DFT results

Compound & Space group & System & Functional & Remark & Result \\
\hline
PdAuIn & Imma & - & HSE06 & without LO-TO splitting & ω_max(Γ) 210 cm^-1 \\
IrCo7 & Fm-3m & - & PBEsol & - & bulk modulus B_0 238 GPa \\
kesterite-type Cu2ZnSnS4 & - & +3% strain applied along the [001] axis & HSE12s & - & calculated lowest direct bandgap 1.722 eV; strain energy 3.011 meV atom⁻¹; uniaxial tensile stress (negative in compression) 1.636 GPa \\
MgZr3 & P63/mmc & - & r²SCAN & doubtful & intrinsic resistivity at 300 K 128 μΩ-cm \\
MoSe3 & P21/c & - & PBEsol & - & frequency of the lowest Γ-point optical mode (negative values denote imaginary frequencies) 28.32 cm^-1 \\
HgAl4As4Se & R3m & - & PBEsol & - & E_f -0.4 eV per atom \\
CaCu4P2 & R-3m & - & MS-B86bl & doubtful: it includes the strain energy of another functional's geometry & E_f -0.4 eV per atom \\
ZnIn2SSe3 & P1 & - & PBEsol & - & volume per atom 26 Å³ per atom \\
NaSbSe2 & R-3m & -0.75% biaxial strain parallel to (11-20) & HSE06 & - & frequency of the lowest Γ-point optical mode (negative values denote imaginary frequencies) 28.69 cm^-1 \\
TiSiC2 & R3m & - & r²SCAN & - & lattice parameter a 3.183 Å; lattice constant c 16.03 Å; density ρ 3.540 g cm⁻³; average nearest-neighbor distance 1.930 Å; shortest C–neighbor distance in the first coordination shell 1.897 Å; largest C–ligand distance in the first coordination shell 2.083 Å \\
PbTiF6 & Fm-3m & - & r2SCAN+rVV10+SOC & - & volume per atom 20 Å³ per atom \\
ilmenite-type MgGeO3 & R-3 & +0.5% uniaxial strain along [0001] & rigid-ion Morse (force field) & - & strain energy 0.211 meV atom⁻¹; uniaxial tensile stress (negative in compression) 1.357 GPa \\